First-principles data

Within ωB97X-D3(BJ), gaseous LuMe3 (name: trimethyllutetium) is found to have a centre-to-ligand Lu–C distance of 2.300 angstrom, a minimum C-Lu-C angle of 114 ° and a θ$_{max}$(C–Lu–C) of 115 °.